Computed values

Conduction electrons in rhombohedral KLi6BiO6 (R-3m) was studied in HSE06 + spin-orbit coupling, where its max. power factor/τ (T = 300 K) equals 2.9 ×10¹⁰ W/(m K² s), its max. power factor/τ (T = 600 K) equals 7.9 ×10¹⁰ W/(m K² s) and its max. power factor/τ (T = 900 K) equals 14 ×10¹⁰ W/(m K² s). P-type carriers in half-Heusler YNiBi (F-43m) was studied in HSE06 + spin-orbit coupling, where its max. power factor/τ (T = 300 K) equals 4.6 ×10¹⁰ W/(m K² s), its max. power factor/τ (T = 600 K) equals 12 ×10¹⁰ W/(m K² s) and its max. power factor/τ (T = 900 K) equals 20 ×10¹⁰ W/(m K² s). Conduction electrons in orthorhombic Ba3P4 (Fdd2) was studied in r2SCAN + spin-orbit coupling (remark: The undoped crystal's own electrons and holes change the coefficient by 10 μV/K or more up to 10¹⁸ per cm³ at 600 K and up to 10¹⁹ at 900 K, and the second set's often at heavier doping and lower temperature too. Those values hang on the gap, and on giving electrons and holes the same relaxation time. r2SCAN usually makes a gap too narrow. HSE06 gives these bands a gap of 1.09 eV), where its largest ratio of power factor to scattering time at 300 K with a thermopower of at least 100 μV/K in magnitude equals 7.2 ×10¹⁰ W/(m K² s). Within HSE06 + spin-orbit coupling, p-type carriers in langasite-type Ba3Ga3TaSi2O14 is found to have a max. power factor/τ (T = 300 K) of 7.2 ×10¹⁰ W/(m K² s), a max. power factor/τ (T = 600 K) of 7.6 ×10¹⁰ W/(m K² s) and a max. power factor/τ (T = 900 K) of 7.6 ×10¹⁰ W/(m K² s). Conduction electrons in rhombohedral Ba3In4O9 (R32) was studied in HSE06 + spin-orbit coupling, where its max. power factor/τ (T = 300 K) equals 2.2 ×10¹⁰ W/(m K² s), its max. power factor/τ (T = 600 K) equals 6.0 ×10¹⁰ W/(m K² s) and its max. power factor/τ (T = 900 K) equals 11 ×10¹⁰ W/(m K² s). P-type carriers in orthorhombic CdBeTe2 (Pmn21) was studied in HSE06 + spin-orbit coupling, where its largest ratio of power factor to scattering time at 300 K with a thermopower of at least 100 μV/K in magnitude equals 4.4 ×10¹⁰ W/(m K² s). Holes in TlCl2 (I41/a) was studied in r2SCAN + spin-orbit coupling (remark: The holes are so heavy that they may hop rather than move in bands, which the calculation assumes), where its max. power factor/τ (T = 300 K) equals 7.6 ×10¹⁰ W/(m K² s), its max. power factor/τ (T = 600 K) equals 9.8 ×10¹⁰ W/(m K² s) and its max. power factor/τ (T = 900 K) equals 12 ×10¹⁰ W/(m K² s). Within r2SCAN + spin-orbit coupling, conduction electrons in orthorhombic HfS3 (Cmcm) is found to have a largest ratio of power factor to scattering time at 300 K with a thermopower of at least 100 μV/K in magnitude of 7.2 ×10¹⁰ W/(m K² s) and a largest ratio of power factor to scattering time at 600 K with a thermopower of at least 100 μV/K in magnitude of 29 ×10¹⁰ W/(m K² s).